parallel CaI2 homobilayer with the stacking sequence AbC BcA, stacking sequence read from the bottom up, capital letters denote anions
functional: rev-vdW-DF2 with spin-orbit coupling
remark: not checked against measurements
VB edge position at Γ relative to E_vac on the upper side: -6.420 eV
wavefunction weight on layer 1 from the bottom at the valence band edge E_v: 50 %
wavefunction weight on layer 2 from the bottom at the valence band edge E_v: 50 %
E_CBM at M w.r.t. the vacuum above the top surface: -3.118 eV
layer-projected weight of the conduction band minimum (CBM) on layer 1 from the bottom: 50 %
layer-projected weight of the conduction band minimum (CBM) on layer 2 from the bottom: 50 %

Si(100)-(2×1) with the dangling bond of each dimer atom saturated by H, band of the B-B stretch of BH2 bonded to B (mixed with the skeletal bend at Si bonded to B and three Si; one mode per cell) at the reacting site after the step Si-H* + B2H6 → Si-B2H5* + H2, lateral cell size 1.2 nm²
functional: DFT (PBEsol)
remark: not checked against measurements; the product may have lower forms; rough, from few k-points
IR intensity per cell summed over both in-plane directions: 0.7 km/mol

(CH3)3CNH2(ads) → CH3C(CH2)(CH3)NH2(ads) + H(ads) on Rh(111) at a Cl precoverage of 6.0 nm⁻², simulation cell of 1.01 nm² in the surface plane
functional: harmonic transition-state theory on rev-vdW-DF2
remark: this method missed its lab check on clean surfaces' barriers; the barrier may be too high, as the path starts above the reactants' lowest state; may be too fast, as any rise to the separated fragments isn't counted
200 °C forward rate constant, log10(k/s⁻¹): 5.7
300 °C forward rate constant, log10(k/s⁻¹): 6.9
400 °C forward rate constant, log10(k/s⁻¹): 7.7

gas-phase dissociative electron attachment e⁻ + Zr(vinyl)(NMe2)3 → Zr(NMe2)3⁻ + C2H3
functional: ωB97M-V//ωB97X-D3(BJ)
remark: not checked against measurements
minimum energy thermochemically required for the reaction at 0 K: 3.53 eV

alpha-alumina (space group R-3c, no. 167), vanadium substitutional on Al, q = +2, without phonon-carrier scattering, orientational average
functional: PBEsol (partly with r2SCAN force constants) + T-matrix and Boltzmann transport
remark: the same calculation in r2SCAN missed its lab check on dopants that give free carriers; the defect's scattering is probably a little low
k_L (300 K, defect conc. 1e17 cm⁻³): 36.5 W/(m·K)
lattice thermal conductivity at 300 K for a defect concentration of 1 × 10¹⁸ cm⁻³: 36.4 W/(m·K)
k_L (300 K, defect conc. 1e19 cm⁻³): 35.5 W/(m·K)
phonon thermal conductivity at 300 K and a defect density of 1 × 10²⁰ cm⁻³: 29.9 W/(m·K)
300 K lattice thermal conductivity at a defect density of 1E21 cm-3: 17.5 W/(m·K)

α-cristobalite SiO2(101) with 4.9 Q3 silanols (single Si-OH) per nm², reaction O-Cr(C5H5)* + H2O → O-Cr(OH)* + CpH (co-reactant's ligand exchange; following O-H* + CrCp2 → O-Cr(C5H5)* + CpH; the grafted Cr is bonded to one O and one OH of the surface), 1.63 nm² slab cell
functional: transition-state theory on rev-vdW-DF2//r2SCAN+rVV10
remark: r2SCAN+rVV10 missed its lab check on barriers; a lower path may exist; the products lie above the transition state
log10 of the rate constant in s⁻¹ from the adsorbed state at 300 °C: 4.3
log10 of the rate constant in s⁻¹ from the adsorbed state at 400 °C: 5.4

Cu substitution for Mo at the (112)[1-10] symmetric tilt GB in C11b-type MoSi2, replacing Mo at the most open boundary site, coverage of one solute atom per 0.82 nm²
functional: DFT (r2SCAN)
remark: not checked against measurements
ΔE_seg from a substitutional site in bulk MoSi2 (negative = attractive): -0.25 eV

ZrCp2 adsorbed on Al-terminated D023-ZrAl3(110)
functional: rev-vdW-DF2
remark: this method missed its lab check
formation energy relative to Zr(s), CH4(g) and H2(g): 8.76 eV

hydroxylated monoclinic HfO2(-111), with 2.3 terminal OH and 2.3 bridging OH per nm², reaction O-H* + O-GaMe2* → (O)2GaMe* + CH4 (later ligand exchange; following O-H* + GaMe3 → O-GaMe2* + CH4; the grafted Ga is bonded to one O and one OH of the surface), 1.31 nm² cell
functional: r2SCAN+rVV10
remark: not checked against measurements
energy of reaction including desorption of the gaseous product: 0.65 eV
surface reaction energy before desorption of the gaseous product: 0.37 eV
ΔE for desorption of the volatile product: 0.28 eV

amorphous In-Ga oxide (In:Ga = 1:1), Ga atom (bonded to 5 O; 3.34 Å from the defect) at interstitial H (charge -1; as a hydroxyl; nearest metals Ga at 2.3 Å, Ga at 2.5 Å, In at 2.6 Å, Ga at 2.6 Å and In at 2.9 Å)
functional: LAK on r2SCAN geometries
remark: such values missed their lab check; a learned potential made the glass; metals trap two of the electrons, and in HSE06 such forms are almost never as stable as charge +1; includes a lasting rearrangement of the glass
nuclear quadrupole coupling constant C_Q of ⁷¹Ga: -24.8 MHz

pristine Mo(110) slab, band of the wag of NH2 bonded to two Mo (mixed with the twist of NH2 bonded to two Mo; the lower in wavenumber of 2 such; one mode per cell) at the reacting site after the step N2H4 → NH2* + NH2* (N2H4 dissociates at its N-N bond), lateral cell size 1.1 nm²
functional: DFT (PBEsol)
remark: such values missed their lab check in r2SCAN+rVV10; the product may have lower forms
wave number (harmonic): 665 cm-1

an extra Ir atom in borophosphosilicate glass with three B and two P to 14 Si, mean over cells' lowest sites
functional: r2SCAN+rVV10 on r2SCAN geometries
remark: not checked against measurements; the glass is a bond-switching model
trap level E_t − E_v (2+/+): 1.08 eV
trap level E_t − E_v (+/0): 1.87 eV
trap level E_t − E_v (0/-): 3.83 eV

amorphous phase of In-Ga-Zn-O with 2:1:1 cation stoichiometry, O atom (bonded to 1 In, 1 Ga and 2 Zn; 2.85 Å from the defect) at an O vacancy with one H 2.6 Å away (charge -1; as H on metal; the missing O was bonded to 2 In and 2 Zn; the metals nearest to the vacant site are Zn at 1.6 Å, In at 1.9 Å, In at 2.1 Å, Zn at 2.5 Å and Zn at 3.5 Å)
functional: DFT (r2SCAN)
remark: not checked against measurements; a learned potential made the glass; metals trap two of the electrons, and in HSE06 such forms are almost never as stable as charge +1; without the cell's charged background, about 0.2 eV higher per unit of positive charge; with the core hole its sign may differ
initial-state O 1s binding energy relative to the average for oxygen in the defect-free film: 0.51 eV
O 1s binding energy shift in the initial-state approximation, relative to the same atom without the defect: 0.08 eV

the aqueous cleavage of the Si-C bond of SiF3-CH2F (a cluster model of a low-k film, as made or after a plasma) by OH⁻, 3 further explicit waters, etchant at 1 mol/L, associative path
functional: ωB97M-V/SMD//B3LYP-D4
remark: this method missed its lab check
overall free-energy barrier ΔG‡ (25 °C, largest climb from the reactants or any earlier minimum): 136.4 kJ mol⁻¹
log10(k_Eyring/s⁻¹) per bond at 25 °C with 1 mol/L etchant: -11.1
log k_2 (Eyring, per bond, k_2 in M⁻¹ s⁻¹, 25 °C, infinite dilution): 3.6

amorphous In2O3, O atom (bonded to 3 In; 3.08 Å from the defect) at an O vacancy with one H 3.3 Å away (charge -1; as H on metal; the missing O was bonded to 3 In; the metals nearest to the vacant site are In at 1.4 Å, In at 1.9 Å, In at 2.3 Å, In at 3.1 Å and In at 3.8 Å)
functional: DFT (r2SCAN)
remark: such values missed their lab check; a learned potential made the glass; metals trap two of the electrons, and in HSE06 such forms are almost never as stable as charge +1
¹⁷O quadrupole coupling C_Q (eQV_zz/h): 3.77 MHz
EFG asymmetry parameter η: 0.51

the transition state of the gas-phase ligand exchange PtH(CH3)(cod) + BH3 → PtH2(cod) + BH2CH3, singlet path; cod: 1,5-cyclooctadiene
functional: ωB97X-D3(BJ)
bond-breaking Pt···C distance: 2.11 angstrom
Mayer bond order of the breaking Pt–C bond: 0.77
bond-breaking B···H distance: 1.22 angstrom
Mayer bond order of the breaking B–H bond: 0.87
incipient Pt–H bond distance: 2.29 angstrom
MBO of the forming Pt–H bond: 0.05

O dangling bond (backed by one Si) with added OH near the interface of SiO2 on Si0.75Ge0.25(001) strained to Si, 5.4 Å deep in a-SiO2, measured from interface 1
functional: DFT (r2SCAN)
remark: one site in one model; this method missed its lab check
oxygen-hydrogen bond length, charge state 0: 0.970 angstrom
harmonic O-H stretching-mode wavenumber (q = 0): 3681 cm-1
O-H stretch wavenumber with anharmonic correction, charge 0: 3495 cm-1
harmonic O–deuterium stretch wavenumber, q = 0: 2680 cm-1
anharmonic O-D stretching frequency, charge state 0: 2581 cm-1

non-crystalline In-Zn oxide of metal composition In:Zn = 1:2, O atom (bonded to 3 In and 1 Zn; 3.29 Å from the defect) at an O vacancy (charge +2; the missing O was bonded to 1 In and 3 Zn; nearest metals Zn at 2.3 Å, In at 2.4 Å, Zn at 2.8 Å, Zn at 2.9 Å and Zn at 3.0 Å)
functional: DFT (r2SCAN)
remark: not checked against measurements; a learned potential made the glass; without the cell's charged background, about 0.2 eV higher per unit of positive charge; with the core hole its sign may differ
initial-state O 1s binding energy relative to the average for oxygen in the defect-free film: 0.00 eV
O 1s binding energy shift in the initial-state approximation, relative to the same atom without the defect: 0.10 eV

tetragonal zirconium silicate (space group I4_1/amd, no. 141), F-La pair (F_O–La_Zr), charge -1, spin 1/2, about Cs symmetry, nucleus: La with 7 O at 2.31 to 2.48 Å and 1 F at 2.54 Å, part of the defect, 3.78 Å from the atom with the most spin
functional: r2SCAN on HSE06 geometries
remark: hardly checked against measurements for such a metal; this charge is never the stable one; the isotropic part lacks core polarization
isotropic part of the ¹³⁹La hyperfine tensor: -0.42 MHz
anisotropic ¹³⁹La hyperfine coupling constant b (A∥ = a + 2b): 0.17 MHz

aqueous cleavage of the Si-O bond of Si(CH3)2(OH)-OH (a cluster model of a low-k organosilicate) by OH⁻, associative attack at 1 molar etchant, with 3 more water molecules included explicitly
functional: PBE0-D3(BJ)/SMD//B3LYP-D4
remark: this method missed its lab check
reactant-complex free energy at 25 °C, referenced to the free reactants: 0.9 kJ mol⁻¹
Gibbs free energy change at 25 °C from the separated reactants to transition state 1 (Si-O bond-forming step): 67.8 kJ mol⁻¹
ΔG_IM relative to the sum of the isolated reactants (adduct intermediate, T = 25 °C): 63.8 kJ mol⁻¹
ΔG of TS2 vs. separated reactants (Si–O cleavage, 25 °C): 67.9 kJ mol⁻¹
Gibbs free energy of the product complex relative to the separated reactants at 25 °C: -2.3 kJ mol⁻¹

LaAlO3 (amorphous), reaction Al-O + NH3 → Al-NH2 + H-O of one molecule with one Al-O bond, at one 1.78 Å bond picked for a low transition state and for a low product, with the attacked Al bonded to 4 O, and the leaving O to 3 Al and 1 La at angles of 91°, 92° and 175° to the bond
functional: r2SCAN on r2SCAN+rVV10 geometries
remark: not checked against measurements; a learned potential made the glass; the search is unsure in glasses with a metal
initial-state energy (molecule next to the bond) referenced to the free gas and the bare glass: -0.61 eV

bare Al(111), C atom (bonded to 3 H and C; one of 2 alike) of intact adsorbed iPrOH, coverage 0.91 per nm²
functional: r2SCAN ΔSCF on r2SCAN+rVV10 geometries
remark: not checked against measurements
initial-state part of the C 1s shift (relative to C bonded to 3 H and C in gaseous iPrOH, a mean over 2 such atoms, after adding the adsorbate-free surface's work function): 1.32 eV

hydroxylated m-ZrO2(-111) at a bridging OH coverage of 4.5 nm⁻², O atom (bonded to H and O, and to Zr of the surface; donating an H bond to O) of intact adsorbed H2O2, adsorption density 0.75 nm⁻²
functional: PBEsol ΔSCF on r2SCAN+rVV10 geometries
remark: its lab check passed, but had no case like this; at best metastable, as a reacted form is lower; a bond of the surface opens; less sure, as electrons probably drifted into a level that the hole pulls down
E_B(O 1s) (adsorbate-free surface E_vac = 0, calibrated to one experimental line): 538.04 eV
O 1s core-level shift with respect to the substrate line: 3.21 eV

the reaction SiI3N(CH3)2* → SiI2N(CH3)2* + I* on Si-terminated HfSi(210) (axes b < c < a)
functional: harmonic transition-state theory on RPBE//rev-vdW-DF2
remark: it probably has a faster way to split; further bonds break past the saddle
log10 k_b (s⁻¹ per site, unit coverages) at 300 °C: 0.8
base-10 logarithm of the reactive sticking coefficient at 300 °C: -0.2